Simulation summary

ordered ZrI0.5Cl2.5 in Amm2 was studied in r2SCAN+rVV10, where its formation energy equals -1.9 eV per atom.

Within PBEsol+DMFT at 600 K, paramagnetic, YMnPO in P4/nmm (double counting: following, kelvin: 600) is found to have a gap of the paramagnet by DMFT of 0.3 eV, a paramagnet's largest lasting local moment along one axis by DMFT of 4.1 μB and a largest instantaneous local moment along one axis by DMFT of 4.24 μB.

LuYCl6 in R3 was studied in r²SCAN, where its formation energy equals -2.6 eV per atom.

VPO4 in P3121 was studied in r2SCAN+U, where its magnetic moment equals 0.3 μB per atom.

Ta2VO3 in P4/mmm was studied in PBE, where its magnetic moment equals 0.1 μB per atom.

Within r²SCAN, Cs3Bi in Pm-3m is found to have a magnetic moment of 0.0 μB per atom.

Within r2SCAN+rVV10, BaAl2S4 in Ama2 is found to have a magnetic moment of 0.0 μB per atom.

Within r2SCAN+rVV10, KGaCl4 in I-4 is found to have a density of 2.55 g/cm³, an energy above competing phases of 20 meV/atom and a cohesive energy of 3.30 eV/atom.

Cs3YF6 in R-3 was studied in r²SCAN, where its density equals 4.18 g/cm³ and its cohesive energy equals 4.71 eV/atom.

Within r²SCAN, GdAgAu in Pnma is found to have a volume of 22 Å³ per atom.

orthorhombic LaCrO3 was studied in r²SCAN, where its calculated band gap equals 2.5 eV. Experimentally, it has a band gap of 3.21 eV (powder).

Within DD-r2SCANH with spin-orbit coupling, CaBi2Se4 in R-3m is found to have an excess of the least direct gap over the band gap by DD-r2SCANH of 0.00 eV.